compound	space group	system	theory	remark	result
AcRu2C2	Fddd	(111) surface	RPBE	-	barrier to splitting gaseous CO in RPBE 0.14 eV; barrier to splitting adsorbed CO in RPBE 1.61 eV; transition-state energy for splitting CO in RPBE 0.14 eV; adsorption energy of whole CO in RPBE -1.46 eV; energy of CO's fragments side by side in RPBE -0.59 eV
SmNi4Si	Cmmm	(110) surface	RPBE	-	barrier to splitting gaseous CO in RPBE 0.00 eV; barrier to splitting adsorbed CO in RPBE 1.27 eV; transition-state energy for splitting CO in RPBE -0.71 eV; adsorption energy of whole CO in RPBE -1.98 eV; energy of CO's fragments side by side in RPBE -2.41 eV
SmCo2Ni2Sb	Cmmm	(010) surface	RPBE	on the Ni side of (010), nearest to Co	barrier to splitting gaseous CO in RPBE 0.86 eV; barrier to splitting adsorbed CO in RPBE 2.37 eV; transition-state energy for splitting CO in RPBE 0.86 eV; energy of CO's fragments side by side in RPBE -0.75 eV